Simulation summary

| crystal | system | functional | remark | harmonic wavenumber [cm-1] |
|---|---|---|---|---|
| α-cristobalite SiO$_{2}$(101) surface with 4.9 single silanol groups per nm² | band of the bend of OH bonded to Hf and Si (one mode per cell) at the reacting site after the step O-HfCl3* + glycol → O-HfCl2(OCH2CH2OH)* + HCl (earlier: HfCl4 binds at O-H and loses Cl as HCl), 1.6 nm² cell | rev-vdW-DF2 | such values missed their lab check in r2SCAN+rVV10; the product may have lower forms | 1033 |